With HSE06, we obtain for interstitial O near the interface of Al2O3 on Ge(001) (1.5 Å into the Ge from interface 2, the lower (001) face of Ge against Al2O3, bonded to 2 Ge at charge 0, bonded to 1 Al + 2 Ge at charge -2) (remark: one site in one model; a metastable level; not converged with the cell's size; this method missed its lab check) a defect level (-1/-2) above EV of germanium of 0.56 eV, an E_CBM(Ge) − ε(-1/-2) of 0.10 eV, a (-1/-2) charge transition level above the VBM of amorphous Al2O3 of 2.82 eV and a separation between the amorphous Al2O3 conduction-band edge and the -1/-2 trap level, EC − Et of 2.62 eV.

Calculations on an O vacancy with added F near the GeO2/Ge(001) interface (d_int = 0.4 Å (in a-GeO2, from interface #1)) with HISS (remark: one site in one model; the same calculation in HSE06 missed its lab check) yield a defect level (+1/-1) above EV of germanium of 0.81 eV.